Calculated properties

r²SCAN-D4//ωB97X-D3(BJ) gives the gas-phase silylation GeH4 + SiH4 → GeH3SiH3 + H2 (remark: not checked against measurements) a ΔH‡ (298 K, singlet path, vs. separated reactants) of 266.6 kJ/mol. PBE0-D3(BJ) gives the gas-phase reaction Ge(vinyl)Cl3 → GeHCl3 + C2H2 (remark: not checked against measurements) a ΔH^‡(298 K), single step of 397.3 kJ/mol and a ΔS‡ (298 K, 1 bar), one step of -3 J/(mol K). PBE0-D3(BJ) predicts that the gas-phase reaction TaH(NMe2)4 → Ta(NMe2)3 + HNMe2 (remark: not checked against measurements; the saddle lies below the separated products) has a ΔH^‡(298 K), single step of 198.7 kJ/mol and a ΔS‡ (298 K, 1 bar), one step of 13 J/(mol K). ωB97M(2)//PBE0-D3(BJ) gives the gas-phase reaction Ga(OEt)3 + NH3 → Ga(NH2)(OEt)2 + EtOH (remark: not checked against measurements; the saddle lies below the separated products; the reactants first form a complex; the barrier from the reactants' complex may be much higher) an enthalpy of activation at 298 K (one step, relative to separated reactants) of -20.3 kJ/mol. PBE0-D3(BJ)//ωB97X-D3(BJ) gives the gas-phase reaction MoH2Cp2 + cyclo[OSiH2OSiH2OSiH2] → MoH(OSiH2OSiH2OSiH3)Cp2 (second reactant: a molecular model of a siloxane ring of three Si; surface modeled: silica) (remark: not checked against measurements; part of the path wasn't followed, so the barrier may be higher) a ΔH‡ (298 K, singlet path, vs. separated reactants) of 190.2 kJ/mol. CCSD(T)//PBE0-D3(BJ) gives the gas-phase reaction B(OEt)3 + NH3 → B(NH2)(OEt)2 + EtOH (remark: not checked against measurements; the barrier from the reactants' complex may be much higher) an enthalpy of activation at 298 K (one step, relative to separated reactants) of 105.5 kJ/mol. CCSD(T)//ωB97X-D3(BJ) predicts that gas-phase SiH2Cl2 activation by Ru(CO)4 through oxidative addition to yield Ru(SiH2Cl)Cl(CO)4 (remark: the same calculation in ωB97M-V missed its lab check on activation energies; its basis overbinds saddles with such heavy atoms, so the barrier is probably too low) has a ΔH‡ (298 K, singlet path, vs. separated reactants) of -1.9 kJ/mol. PW6B95-D3(BJ)//ωB97X-D3(BJ) gives the gas-phase oxidative addition Rh(acac)(cod) + NH3 → RhH(acac)(NH2)(cod) (acac: acetylacetonate, cod: 1,5-cyclooctadiene) (remark: the same calculation in ωB97M-V missed its lab check on activation energies) a ΔH‡ (298 K, singlet path, vs. separated reactants) of 173.6 kJ/mol. ωB97M(2)//PBE0-D3(BJ) gives the gas-phase reaction Sn(iBu)Cl3 → SnHCl3 + Me2C=CH2 (remark: not checked against measurements) a ΔH^‡(298 K), single step of 266.5 kJ/mol. r²SCAN-D4//ωB97X-D3(BJ) gives the gas-phase reaction HfCl4 + SiH(OSiH3)3 → HfHCl3 + SiCl(OSiH3)3 (second reactant: a molecular model of a hydride; surface modeled: silica) (remark: not checked against measurements; the saddle lies below the separated products; another of the model's groups binds in the highest saddle, which may lie too low) a ΔH‡ (298 K, singlet path, vs. separated reactants) of 59.5 kJ/mol. CCSD(T)//PBE0-D3(BJ) gives the gas-phase reaction WOCl4 + H2O → WOCl3(OH) + HCl (remark: not checked against measurements; the barrier from the reactants' complex may be much higher) an enthalpy of activation at 298 K (one step, relative to separated reactants) of 18.5 kJ/mol. ωB97M-V//PBE0-D3(BJ) gives the gas-phase reaction Cu(OEt) → Cu(OH) + C2H4 (remark: not checked against measurements) a ΔH^‡(298 K), single step of 227.7 kJ/mol, a single-step barrier height in Gibbs free energy at 298 K and 1 bar of 230 kJ/mol, a single-step barrier height in Gibbs free energy at 500 K and 1 bar of 231 kJ/mol and a single-step barrier height in Gibbs free energy at 700 K and 1 bar of 231 kJ/mol. PBE0-D3(BJ)//ωB97X-D3(BJ) gives the gas-phase silylation Ni(CH2CHCH2)Cp + SiH4 → Ni(SiH3)Cp + CH3CHCH2 (remark: not checked against measurements; part of the path wasn't followed, so the barrier may be higher) a ΔH‡ (298 K, singlet path, vs. separated reactants) of 69.5 kJ/mol. PBE0-D3(BJ)//ωB97X-D3(BJ) predicts that gas-phase CH4 activation by CuCl through oxidative addition to yield CuH(CH3)Cl (remark: the same calculation in ωB97M-V missed its lab check on activation energies) has an enthalpic barrier at 298 K from infinitely separated reactants along the triplet reaction path of 319.7 kJ/mol. ωB97M(2)//PBE0-D3(BJ) predicts that the gas-phase reaction PH2(OiPr) → PH2(OH) + propene (remark: not checked against measurements) has a ΔH^‡(298 K), single step of 248.1 kJ/mol. PBE0-D3(BJ) gives the gas-phase reaction Ir(MeCp)(cod) → IrH(cod) + cyclo[C(CH2)CHCHCHCH] (cod: 1,5-cyclooctadiene) (remark: the same calculation in ωB97M-V missed its lab check on main-group barriers; the saddle lies below the separated products) a ΔH‡_298 (single step) of 308.5 kJ/mol and an entropy of activation at 298 K and 1 bar for a single step of -8 J/(mol K). CCSD(T)//PBE0-D3(BJ) predicts that the gas-phase reaction SbH3 + NH3 → SbH2(NH2) + H2 (remark: not checked against measurements; the barrier from the reactants' complex may be much higher) has an enthalpy of activation at 298 K (one step, relative to separated reactants) of 191.9 kJ/mol. ωB97M-V//PBE0-D3(BJ) predicts that the gas-phase reaction In(NEt2)3 + H2O → In(NEt2)2(OH) + HNEt2 (remark: not checked against measurements; the saddle lies below the separated products; the reactants first form a complex; the barrier from the reactants' complex may be much higher) has an enthalpy of activation at 298 K (one step, relative to separated reactants) of -53.2 kJ/mol, a one-step free-energy barrier at T = 298 K and p = 1 bar, measured from the isolated reactants of -2 kJ/mol, a one-step free-energy barrier at T = 500 K and p = 1 bar, measured from the isolated reactants of 32 kJ/mol and a one-step free-energy barrier at T = 700 K and p = 1 bar, measured from the isolated reactants of 65 kJ/mol. ωB97M(2)//PBE0-D3(BJ) predicts that the gas-phase reaction PdCp(allyl) + HF → Pd(allyl)F + CpH (remark: not checked against measurements; the saddle lies below the separated products; the barrier from the reactants' complex may be much higher) has an enthalpy of activation at 298 K (one step, relative to separated reactants) of 54.9 kJ/mol. PW6B95-D3(BJ)//ωB97X-D3(BJ) predicts that the gas-phase silylation reaction Ga(CH3)3 + SiHCl3 → Ga(SiCl3)(CH3)2 + CH4 (remark: not checked against measurements) has a ΔH‡ (298 K, singlet path, vs. separated reactants) of 122.3 kJ/mol. ωB97M(2)//PBE0-D3(BJ) predicts that the gas-phase reaction AlCl2(O2CH) → AlHCl2 + CO2 (remark: not checked against measurements) has a ΔH^‡(298 K), single step of 188.1 kJ/mol. r²SCAN-D4//ωB97X-D3(BJ) predicts that the gas-phase reaction SiCl(CH3)3 + SiH3OH → Si(CH3)3(OSiH3) + HCl (second reactant: a molecular model of a lone silanol, in its smallest model; surface modeled: silica) (remark: not checked against measurements) has a ΔH‡ (298 K, singlet path, vs. separated reactants) of 101.1 kJ/mol. r²SCAN-D4//PBE0-D3(BJ) predicts that the gas-phase reaction BiH2(nPr) → BiH + C3H8 (remark: not checked against measurements; the products need a change of spin) has a ΔH^‡(298 K), single step of 140.0 kJ/mol. ωB97M(2)//PBE0-D3(BJ) gives the gas-phase reaction PH2(tBu) + H2O → PH(tBu)(OH) + H2 (remark: not checked against measurements; the barrier from the reactants' complex may be much higher) an enthalpy of activation at 298 K (one step, relative to separated reactants) of 261.6 kJ/mol. RPBE//PBE0-D3(BJ) predicts that the gas-phase reaction Cu(hfac)2 → Cu(hfac)(CF3) + CF3C(O)CHCO (hfac: hexafluoroacetylacetonate) (remark: the same calculation in ωB97M-V missed its lab check on main-group barriers; a bond opens before this saddle, over an unknown barrier) has a ΔH‡_298 (single step) of 207.3 kJ/mol. ωB97M(2)//PBE0-D3(BJ) predicts that the gas-phase reaction TiCp2Cl2 + H2O → TiCpCl2(OH) + CpH (remark: not checked against measurements; the barrier from the reactants' complex may be much higher) has an enthalpy of activation at 298 K (one step, relative to separated reactants) of 115.8 kJ/mol. PW6B95-D3(BJ)//ωB97X-D3(BJ) gives the insertion reaction SiH2Cl2 + SiH2 → SiH2ClSiH2Cl in the gas phase (remark: the same calculation in ωB97M-V missed its lab check on activation energies) a ΔH‡ (298 K, singlet path, vs. separated reactants) of -48.3 kJ/mol. rev-vdW-DF2//ωB97M-V predicts that the gas-phase reaction CH2ICHO → CH2CO + HI (remark: the same calculation in ωB97M-V missed its lab check on main-group barriers) has a ΔH‡_298 (single step) of 158.0 kJ/mol. CCSD(T)//PBE0-D3(BJ) gives the gas-phase reaction SiF3CH3 → CH3F + SiF2 (remark: the same calculation in ωB97M-V missed its lab check on main-group barriers) a ΔH‡_298 (single step) of 520.1 kJ/mol. r²SCAN-D4//ωB97X-D3(BJ) predicts that the gas-phase protolysis Ru(EtCp)(dmpd) + HCl → Ru(dmpd)Cl + EtCpH (EtCpH: 1-ethylcyclopentadiene, dmpd: 2,4-dimethylpentadienyl) (remark: the same calculation in ωB97M-V missed its lab check on activation energies; the saddle lies below the separated products) has a ΔH‡ (298 K, singlet path, vs. separated reactants) of 86.9 kJ/mol. r²SCAN-D4//ωB97X-D3(BJ) gives the formation of SiHCl2 and SiCl4 from SiHCl3 and SiCl3 via gas-phase abstraction (remark: the same calculation in ωB97M-V missed its lab check on activation energies) an activation enthalpy at 298 K relative to the separated reactants on the doublet surface of 55.3 kJ/mol. CCSD(T)//PBE0-D3(BJ) predicts that the gas-phase reaction Sn(OiPr)2 → Sn(OH)(OiPr) + propene (remark: not checked against measurements) has a ΔH^‡(298 K), single step of 257.7 kJ/mol.